- Ni substituting for Ru at the coincidence interface of RuAl(110) with N-terminated TiN(111), most stable site, one solute atom per 1.64 nm², matched at 13:21 surface cells, rotated by 11.3°, TiN strained by 1.7% and -1.2%: r2SCAN (remark: an idealized interface, with no sites tried inside the TiN) shortest Ni-N distance from the solute 1.91 Å, shortest Ni-Al distance from the solute 2.47 Å, net Bader charge of the Ni solute -0.75 e, Voronoi volume of the Ni solute 11.9 Å3